First-principles data

K2ThCl6 (I4/m) | r2SCAN+rVV10 | ΔH$_{f}$ -2.44 eV atom⁻¹
WCr$_{3}$B$_{4}$ (Imm2), spin-restricted | GGA-PBE | ΔH$_{f}$ -0.48 eV atom⁻¹
AsNS$_{2}$F$_{6}$ (C2/m) | rev-vdW-DF2 | ΔH$_{f}$ -1.46 eV atom⁻¹ [experiment: AsNS2F6 (phase not stated): formation enthalpy = -1413.8 kJ/mol (298 K, fluorine reaction calorimetry)]
La3PI2 (P3m1) | r2SCAN+rVV10 | ΔH$_{f}$ -1.43 eV atom⁻¹
Zr$_{2}$Ni$_{2}$Sn (P4$_{2}$/mnm) | r²SCAN | ΔH$_{f}$ -0.60 eV atom⁻¹
La2YMn3P3O3 (P4/nmm, No. 129) | r²SCAN | ΔH$_{f}$ -2.22 eV atom⁻¹
NbPd$_{2}$Zn (P4/mmm) | r²SCAN | ΔH$_{f}$ -0.46 eV atom⁻¹
Ba2AcBiO6 (Fm-3m) | r2SCANh | ΔH$_{f}$ -2.50 eV atom⁻¹
ZnGa$_{2}$SiN$_{4}$ (I-4) | HSEsol | ΔH$_{f}$ -0.79 eV atom⁻¹
KBa$_{2}$Al$_{2}$F$_{11}$ (I4/mmm) | r²SCAN | ΔH$_{f}$ -3.94 eV atom⁻¹
K$_{2}$NaAlAs$_{2}$ (Ibam) | r²SCAN | ΔH$_{f}$ -0.73 eV atom⁻¹
YZrS$_{2}$ (P4/mmm) | r²SCAN | ΔH$_{f}$ -1.87 eV atom⁻¹
V$_{4}$O$_{7}$F$_{6}$ (R3) | r2SCAN+U | ΔH$_{f}$ -2.48 eV atom⁻¹
HoAu4Zn2 (I4/mmm) | vdW-DF3-opt2 | ΔH$_{f}$ -0.53 eV atom⁻¹
MoF$_{3}$ (R32) | r2SCAN+U | ΔH$_{f}$ -2.69 eV atom⁻¹
Hf$_{2}$NiBe$_{3}$ (R-3m) | r²SCAN | ΔH$_{f}$ -0.22 eV atom⁻¹
Be$_{3}$ReN$_{4}$ (P-43m) | r²SCAN | ΔH$_{f}$ -0.68 eV atom⁻¹
BiBAsO$_{3}$(BO$_{3}$) (R3) | HSE | ΔH$_{f}$ -1.76 eV atom⁻¹
MnRuH$_{2}$ (R-3m) | r²SCAN | ΔH$_{f}$ -0.04 eV atom⁻¹
BaFeH$_{8}$ (I4$_{1}$/amd), spin-restricted | r²SCAN | ΔH$_{f}$ -0.17 eV atom⁻¹
YBiTe$_{3}$ (R3m) | rev-vdW-DF2 | ΔH$_{f}$ -0.82 eV atom⁻¹
TiCoAuAl (F-43m) | r²SCAN | ΔH$_{f}$ -0.43 eV atom⁻¹
UAsN (P4/nmm) | GGA-PBEsol | ΔH$_{f}$ -1.06 eV atom⁻¹
O'3-NaNiO$_{2}$ | HSE | ΔH$_{f}$ -1.35 eV atom⁻¹
VW$_{4}$GaB$_{2}$ (I4/mcm) | r²SCAN | ΔH$_{f}$ -0.34 eV atom⁻¹
Cr$_{4}$BeB$_{4}$ (Immm) | GGA-PBE | ΔH$_{f}$ -0.46 eV atom⁻¹
6H-CsMnF$_{3}$ | r2SCAN+rVV10 | ΔH$_{f}$ -3.03 eV atom⁻¹
SrPb$_{2}$I$_{6}$ (P-31m) | r2SCAN+rVV10 | ΔH$_{f}$ -1.13 eV atom⁻¹
B$_{2}$Se$_{3}$Cl$_{3}$ (P6/m) | r2SCAN+rVV10 | ΔH$_{f}$ -0.57 eV atom⁻¹
Rb2Ni2MnSe4 (Fmmm) | r2SCAN+rVV10 | ΔH$_{f}$ -0.78 eV atom⁻¹
LuHfO$_{3}$F (P2$_{1}$) | HSE | ΔH$_{f}$ -3.75 eV atom⁻¹
Rb$_{3}$ScV$_{2}$O$_{8}$ (P-3m1) | r2SCAN+rVV10 | ΔH$_{f}$ -2.81 eV atom⁻¹